{"compound": "AlZnPd3Ca", "space_group": "P2/m", "method": "r²SCAN", "calculated energy band gap [eV]": 0.0}